Calculated properties

According to rev-vdW-DF2, phenol adsorbed on bare NiSi(010), in the setting Pnma, whose b is the shortest axis (intact molecule, surface coverage 0.89 nm^-2) (remark: not checked against measurements; may include a relaxation of the slab itself; the thin slab distorts; the surface is metastable, as it has a lower form) has an adsorption energy (negative if bound) of -1.40 eV.
According to ωB97M-V//r2SCAN+rVV10, the etch step *PH + HBr(g) → Br (on 2 In) + *PH-H (HBr splitting its H-Br bond) on InP(100)-(2×2), ending in P dimers with one H each (surface area of 1.39 nm² per cell) (remark: not checked against measurements) has an activation barrier relative to the adsorbed state of 0.68 eV, a transition state energy with respect to the separated reactants of 0.35 eV and an energy barrier for the back reaction of 1.63 eV.
At the ωB97M-V/C-PCM//B3LYP-D4 level, the aqueous-phase silicon–germanium bond oxidation of Si(OSiH₃)₂(GeH₃)-GeH₃ (a model cluster for SiGe covered by its native oxide) with H₂O₂ as the oxidant (3 more waters included explicitly, 1 mol dm⁻³ etchant, oxidation proceeds stepwise) (remark: this method missed its lab check; ωB97M-V's barriers for Ge and SiGe are far above those from measured etch rates) shows an activation free energy at 25 °C (largest rise from the reactants or any earlier minimum) of 111.3 kJ/mol and a log10 of the Eyring rate constant per bond (s⁻¹) at 25 °C and 1 M etchant of -6.7.
According to r2SCAN, a melt-quenched WO₂ interlayer about 7 Å thick between bcc W(110) electrodes (lowest total energy among 3 small samples, stack order bottom → top, close-packed rows aligned parallel) (remark: a learned potential made the glass; the film has reacted with the leads) has a mean Bader charge of the interlayer's O atoms of -1.15 e and a mean Bader charge of the interlayer's W atoms of 1.77 e.